Q: What does WC give for a neutral tantalum vacancy (VTa) in TaHfC2 in R-3m, No. 166 (supercell size: 28 atoms)?
A: The density of electronic states g(E) within roughly 0.4 eV on either side of the Fermi level is 0.238 states/eV per atom.

Task: estimate the rMS-RPBEl result for the neutral lanthanum self-interstitial (La_i) in Zn4LaMg2 in I4/mmm, No. 139 (supercell size: 28 atoms).
Answer: density of electronic states g(E) within roughly 0.4 eV on either side of the Fermi level 0.466 states/eV per atom

Task: estimate the optB88-vdW result for Pt2CuAl in Pmmm.
Answer: density of electronic states g(E) within roughly 0.4 eV on either side of the Fermi level 0.247 states/eV per atom

Q: What does r²SCAN give for a neutral yttrium vacancy (VY) in In4Ir2Y3 in P-6, No. 174 (supercell size: 27 atoms)?
A: The density of electronic states g(E) within roughly 0.4 eV on either side of the Fermi level is 0.591 states/eV per atom.

Task: estimate the mBEEF result for a platinum-for-iridium substitution (PtIr) in IrMgP in P21/c, No. 14 (1/8 substitution).
Answer: density of electronic states g(E) within roughly 0.4 eV on either side of the Fermi level 0.214 states/eV per atom

Q: What does TASK give for AlCuPtY3Mg3 in P3, No. 143?
A: The density of electronic states g(E) within roughly 0.4 eV on either side of the Fermi level is 0.609 states/eV per atom.

Task: estimate the MS-PBEl result for a lithium-for-gallium substitution (LiGa) in GaMn4Hf in F-43m, No. 216 (1/4 substitution) (remark: doubtful: the result may owe much to the strain of another method's geometry).
Answer: density of electronic states g(E) within roughly 0.4 eV on either side of the Fermi level 1.200 states/eV per atom, spin polarization around the Fermi energy -20.38 %, net spin magnetisation per cell 34.75 Bohr magnetons and largest single-site spin moment (m_max) 2.421 Bohr magnetons

Q: What does HSE12s give for a ruthenium-for-iron substitution (RuFe) (site 2 of 2) in Fe4Mn3 in R3, No. 146 (1/20 substitution)?
A: The density of electronic states g(E) within roughly 0.4 eV on either side of the Fermi level is 0.421 states/eV per atom, the spin polarization around the Fermi energy is -42.46 %, the net spin magnetisation per cell is 119.3 Bohr magnetons and the largest single-site spin moment (m_max) is 4.088 Bohr magnetons.

Q: What does HSE06 give for a sodium-for-aluminum substitution (NaAl) in Al12W in Im-3, No. 204 (1/24 substitution)?
A: The density of electronic states g(E) within roughly 0.4 eV on either side of the Fermi level is 0.312 states/eV per atom.

Q: What does PBEsol give for a cobalt-for-platinum substitution (CoPt) (12-fold site) in Pt3Ti5 in P-4m2, No. 115 (1/12 substitution)?
A: The density of electronic states g(E) within roughly 0.4 eV on either side of the Fermi level is 0.880 states/eV per atom.

Task: estimate the MS-B86bl result for a tungsten-for-calcium substitution (WCa) in CuCaO2 in P4/mmm, No. 123 (1/8 substitution).
Answer: density of electronic states g(E) within roughly 0.4 eV on either side of the Fermi level 0.302 states/eV per atom

Q: What does PBEsol give for a neutral tellurium vacancy (VTe) in UOTe in P4/nmm, No. 129 (supercell size: 24 atoms) (remark: doubtful)?
A: The density of electronic states g(E) within roughly 0.4 eV on either side of the Fermi level is 1.734 states/eV per atom and the spin polarization around the Fermi energy is 93.92 %.

Task: estimate the HISS result for RhRuNbSc in F-43m, No. 216.
Answer: density of electronic states g(E) within roughly 0.4 eV on either side of the Fermi level 0.649 states/eV per atom

Q: What does r²SCAN give for a neutral lanthanum vacancy (VLa) (13-fold site) in ZnLa2Ca in P4mm, No. 99 (supercell size: 32 atoms)?
A: The density of electronic states g(E) within roughly 0.4 eV on either side of the Fermi level is 1.093 states/eV per atom.

Task: estimate the EV93 result for a neutral niobium-on-molybdenum antisite (NbMo) (site 1 of 2) in ReMo2NbS8 in Pmm2, No. 25 (supercell size: 24 atoms).
Answer: density of electronic states g(E) within roughly 0.4 eV on either side of the Fermi level 0.322 states/eV per atom

Q: What does HISS give for face-centered cubic Pt?
A: The density of electronic states g(E) within roughly 0.4 eV on either side of the Fermi level is 1.171 states/eV per atom.

Q: What does rSCAN give for the neutral strontium self-interstitial (Sr_i) in Al2PtSrSi in I4mm, No. 107 (supercell size: 25 atoms)?
A: The density of electronic states g(E) within roughly 0.4 eV on either side of the Fermi level is 0.309 states/eV per atom.

Task: estimate the PBEsol result for a neutral V vacancy (site 3 of 7) in V13Mo3 in Amm2 (32-atom cell).
Answer: density of electronic states g(E) within roughly 0.4 eV on either side of the Fermi level 1.305 states/eV per atom

Task: estimate the r²SCAN+D3(BJ)-ATM result for a neutral Ta vacancy (6-fold site) in Ta3Ge2 in P4/mbm (30-atom cell).
Answer: density of electronic states g(E) within roughly 0.4 eV on either side of the Fermi level 0.383 states/eV per atom

Q: What does PBEsol give for a phosphorus-for-nitrogen substitution (PN) (site 3 of 3) in ordered W0.2Mo0.8N in P-6m2, No. 187 (1/20 substitution)?
A: The density of electronic states g(E) within roughly 0.4 eV on either side of the Fermi level is 0.533 states/eV per atom.

Q: What does r²SCAN give for Ga8Ni4Ca in C2/m, No. 12?
A: The density of electronic states g(E) within roughly 0.4 eV on either side of the Fermi level is 0.341 states/eV per atom.

Task: estimate the r²SCAN result for a tin-for-aluminum substitution (SnAl) in AlNiCo2 in P4/mmm, No. 123 (1/8 substitution).
Answer: density of electronic states g(E) within roughly 0.4 eV on either side of the Fermi level 0.714 states/eV per atom, spin polarization around the Fermi energy -58.11 %, net spin magnetisation per cell 24.75 Bohr magnetons and largest single-site spin moment (m_max) 1.703 Bohr magnetons

Q: What does PBEsol give for ordered Sr4As0.5P2.5 in I-4, No. 82?
A: The density of electronic states g(E) within roughly 0.4 eV on either side of the Fermi level is 0.837 states/eV per atom.

Q: What does rev-vdW-DF2 give for neutral Mn on the Y site in Co4MnY in F-43m, No. 216 (supercell of 24 atoms)?
A: The density of electronic states g(E) within roughly 0.4 eV on either side of the Fermi level is 1.145 states/eV per atom, the spin polarization around the Fermi energy is -56.35 %, the net spin magnetisation per cell is 41.96 Bohr magnetons and the largest single-site spin moment (m_max) is 3.594 Bohr magnetons.